Simulation summary

The (121) face of Sc3Cu4Ge4 (scandium copper germanide) (space group Immm) (Cu termination above Ge) was studied in DFT (r2SCAN), where its surface energy equals 1.31 J/m2.

Within DFT (r2SCAN), the (112) face of intermetallic SrMg4Ga (space group Cmcm) (Mg termination above Ga) is found to have a surface energy of 0.70 J/m2.

Within DFT (r2SCAN), the (100) face of PtGaCrO6 (platinum gallium chromium oxide) (space group P4_2nm) (3 O termination above PtGaCr) is found to have a surface energy of 1.35 J/m2.

Within DFT (r2SCAN), the (001) face of Sr(SCN)2 (space group C2/c) (N termination above C) is found to have a surface energy of 0.22 J/m2.

The (100) face of triclinic WO3 (space group P-1) (half a plane of O termination above O and W) was studied in DFT (r2SCAN), where its surface energy equals 0.84 J/m2.

The (100) surface of SrLaAuTe2S (space group Cmcm) (ending in SrLaAuTe2S over SrLaAuTe2S) was studied in r²SCAN+rVV10, where its surface energy equals 0.77 J/m2.

The (103) face of intermetallic V3Zn2 (space group I4/mmm) (V termination above Zn, V and Zn) was studied in DFT (r2SCAN), where its surface energy equals 2.20 J/m2.

The (0001) face of Hf5S8 (hafnium sulfide) (space group R-3m) (half a plane of Hf termination above 4 S) was studied in DFT (r2SCAN), where its surface energy equals 0.53 J/m2.

Within DFT (r2SCAN), the (10-1) face of Bi4MgO8 (bismuth magnesium oxide) (space group P-1) (Bi termination above O) is found to have a surface energy of 0.31 J/m2.

Within DFT (r2SCAN), the (102) face of SrMgAsF (space group P4/nmm) (MgF termination above As) is found to have a surface energy of 0.59 J/m2.

The (001) face of AgHg2AlTe4 (silver mercury aluminum telluride) (space group I-42m) (half a plane of Hg termination above 2 Te) was studied in r²SCAN+rVV10, where its surface energy equals 0.25 J/m2.

The (11-1) face of K6Si2OS6 (space group P2_1/c) (half a plane of K termination above K, half a plane of K and S) was studied in r²SCAN+rVV10, where its surface energy equals 0.38 J/m2.

Within DFT (r2SCAN), the (010) face of Ti5CN4 (space group Immm) (Ti5CN4 termination above Ti5CN4) is found to have a surface energy of 1.55 J/m2.

Within r²SCAN+rVV10, the (010) surface of CaSn2F6 (space group P-1) (ending in F over SnF) is found to have a surface energy of 0.34 J/m2.

The (10-10) surface of LiHg3 (space group P63/mmc) (ending in LiHg over 2 Hg) was studied in DFT (r2SCAN), where its surface energy equals 0.34 J/m2.

Within DFT (r2SCAN), the (10-1) surface of Y2SiO5 (space group P21/c) (ending in O over 2 O) is found to have a surface energy of 0.88 J/m2.

The (110) surface of Ba2FeNi2N2 (space group Cmce) (ending in half a plane of Fe over N) was studied in DFT (r2SCAN), where its surface energy equals 1.13 J/m2.

Within DFT (r2SCAN), the (101) face of LaCo2B2 (lanthanum cobalt boride) (space group I4/mmm) (half a plane of La termination above Co) is found to have a surface energy of 2.38 J/m2.

The (100) face of MnSnGeO6 (space group P4_2nm) (2 O termination above O) was studied in r²SCAN+U, where its surface energy equals 1.26 J/m2.

Within DFT (r2SCAN), the (110) face of Sc2RuInC (scandium ruthenium indium carbide) (space group P4/mmm) (half a plane of Sc termination above RuInC) is found to have a surface energy of 1.85 J/m2.

The (100) surface of Al2TiO5 (space group Cmc21) (ending in Al2TiO5 over Al2TiO5) was studied in DFT (r2SCAN), where its surface energy equals 1.17 J/m2.

The (10-11) surface of CaPd5 (space group P6/mmm) (ending in half a plane of Pd over Pd and CaPd2) was studied in DFT (r2SCAN), where its surface energy equals 1.49 J/m2.

The (110) surface of Ba2Ca3Mg2 (space group Cmmm) (ending in Ca over Ba) was studied in DFT (r2SCAN), where its surface energy equals 0.53 J/m2.

Within DFT (r2SCAN), the (101) face of ScGeSe (space group P4/nmm) (Se termination above Ge) is found to have a surface energy of 0.69 J/m2.

The (100) face of CuRu2O6 (copper ruthenium oxide) (space group P4_2/mnm) (3 O termination above CuRu2) was studied in DFT (r2SCAN), where its surface energy equals 1.14 J/m2.

Within DFT (r2SCAN), the (100) face of tetragonal Ta5Si3 (Ta termination above Si) is found to have a surface energy of 2.83 J/m2.

Within DFT (r2SCAN), the (130) surface of LaIr4B4 (space group P42/n) (ending in B over B and Ir) is found to have a surface energy of 1.73 J/m2.

The (3-2-12) face of Sr6YGa(BO3)6 (space group R-3) (O termination above O and 2 O) was studied in DFT (r2SCAN), where its surface energy equals 1.00 J/m2.

Within DFT (r2SCAN), the (110) face of LuZrSb (lutetium zirconium antimonide) (space group I4/mmm) (half a plane of Zr termination above LuSb) is found to have a surface energy of 1.25 J/m2.

The (0001) face of intermetallic Sc5Ga3 (space group P6_3/mcm) (half a plane of Sc termination above Sc3Ga3) was studied in DFT (r2SCAN), where its surface energy equals 1.29 J/m2.

The (10-10) face of Fe6Ge2Si (space group P-62m) (Fe termination above Ge) was studied in DFT (r2SCAN), where its surface energy equals 1.69 J/m2.

The (110) surface of ScPdGa2 (space group Cmcm) (ending in Sc over Pd) was studied in DFT (r2SCAN), where its surface energy equals 1.61 J/m2.